Simulation summary

Within AM05, RuAl (R-3m, #166) is found to have a near-Fermi-level density of states (DOS, window half-width ≈ 0.4 eV) of 0.724 states/eV per atom.

A neutral Vac_{Ag} center (site 2 of 2) in CdAg4SrO4 (C2, #5) (30-atom cell) was studied in PBE, where its average displacement of first-nearest-neighbor atoms away from the defect site equals -0.049 Å and its largest displacement magnitude among host-lattice atoms equals 0.923 Å.

Within PET-MAD-S 1.6 (machine-learned potential), C49 titanium disilicide(001) surface (Cmcm, #63) (3.6 Å film) is found to have a surface energy σ of 1.76 J/m^2.

LaKC2O6(100) surface (Pmn2_1, #31) (10.2 Å film) was studied in PBEsol, where its mean nearest-neighbour (NN) spacing equals 1.526 Å, its slab thickness d between the centres of the outermost atoms equals 9.697 Å and its minimum nearest-neighbour distance equals 1.235 Å.

ordered Cd0.5Hg0.5ZnPBr0.25Cl0.75 (Fmm2, #42) was studied in PBEsol, where its energy of mixing ΔE_mix (reference states: CdHgZn2P2Br2 and CdHgZn2P2Cl2, both in space group Pmm2) equals 0.050 meV/atom.

ordered Hf0.25Zr0.75N (Imm2, #44) was studied in PBEsol, where its volume per atom equals 11.7 Å³/atom.

Within PBE, Pd2CoRuSi8 (R-3m, #166) is found to have a volume per atom of 15.1 Å³/atom.

AlIn2As2Sb(100) surface (Imm2, #44) (4.3 Å film) was studied in WC, where its ionisation energy equals 5.07 eV.